DFT results

An ordered monolayer of the carboxylic acid C7H6O2 (R-COOH → RCOO* + ½ H2, R = phenyl) on pristine Cu(110) (1-molecule cell, 3.72 molecules/nm²) was studied in optB88-vdW on rev-vdW-DF2 geometries (remark: not checked against measurements; noisy by about 0.05 eV), where its work function of the bare surface equals 4.75 eV.

An ordered monolayer of the carboxylic acid C7H6O2 (R-COOH → RCOO* + ½ H2, R = phenyl) on bare Ta(110) (3.72 molecules per nm², 2 per cell) was studied in BEEF-vdW on rev-vdW-DF2 geometries (remark: not checked against measurements), where its work function of the bare surface equals 5.01 eV.

Within optB88-vdW on rev-vdW-DF2 geometries, an ordered monolayer of the phosphonic acid C10H6F17O3P (R-PO(OH)2 → RPO3H* + ½ H2, R = 1H,1H,2H,2H-perfluorodecyl) on Ta-terminated (0001) face of θ-TaN (1-molecule cell, 3.36 molecules/nm²) (remark: not checked against measurements; noisy by about 0.05 eV) is found to have a work function of the bare surface of 5.26 eV.

An ordered monolayer of the carboxylic acid C13H10O2 (R-COOH → RCOO* + ½ H2, R = biphenyl-4-yl) on pristine Au(111) (2-molecule cell, 4.58 molecules/nm²) was studied in optB88-vdW on rev-vdW-DF2 geometries (remark: not checked against measurements; noisy by about 0.05 eV; without the herringbone reconstruction), where its work function of the bare surface equals 5.49 eV.

Within rev-vdW-DF2, an ordered monolayer of the thiol C12H10S (R-SH → RS* + ½ H2, R = biphenyl-4-yl) on pristine Al(111) (2-molecule cell, 4.15 molecules/nm²) (remark: not checked against measurements) is found to have a work function of the bare surface of 4.23 eV.

Within r2SCAN+rVV10 on rev-vdW-DF2 geometries, an ordered monolayer of the thiol C4H10S (R-SH → RS* + ½ H2, R = butyl) on bare Ti(0001) (5.39 molecules per nm², 2 per cell) (remark: not checked against measurements; r2SCAN+rVV10's magnetism here may be an artefact) is found to have a work function of the bare surface of 4.63 eV.

An ordered monolayer of the thiol C11H25NS (R-SH → RS* + ½ H2, R = 11-aminoundecyl) on pristine Pt(111) (1-molecule cell, 5 molecules/nm²) was studied in optB88-vdW on rev-vdW-DF2 geometries (remark: not checked against measurements; noisy by about 0.05 eV), where its work function of the bare surface equals 5.99 eV.

Within rev-vdW-DF2, an ordered monolayer of the thiol C7H8S (R-SH → RS* + ½ H2, R = benzyl) on pristine Ir(111) (2-molecule cell, 5.24 molecules/nm²) (remark: not checked against measurements) is found to have a work function of the bare surface of 5.78 eV.

Within optB88-vdW on rev-vdW-DF2 geometries, an ordered monolayer of the phosphonic acid C4H11O3P (R-PO(OH)2 → RPO3H* + ½ H2, R = butyl) on clean ZrN(100) surface (2-molecule cell, 3.82 molecules/nm²) (remark: not checked against measurements; noisy by about 0.05 eV) is found to have a work function of the bare surface of 2.70 eV.

Within BEEF-vdW on rev-vdW-DF2 geometries, an ordered monolayer of the phosphonic acid C12H27O3P (R-PO(OH)2 → RPO3H* + ½ H2, R = dodecyl) on bare tetragonal W2N(001), of the β-Mo2N type (3.64 molecules per nm², 2 per cell) (remark: not checked against measurements) is found to have a work function of the bare surface of 4.18 eV.

An ordered monolayer of the phosphonic acid C8H19O3P (R-PO(OH)2 → RPO3H* + H*, R = octyl, H* on a surface anion) on clean RuO2(110) surface (2-molecule cell, 3.4 molecules/nm²) was studied in BEEF-vdW on rev-vdW-DF2 geometries (remark: not checked against measurements; r2SCAN+rVV10's magnetism here may be an artefact), where its work function of the bare surface equals 5.79 eV.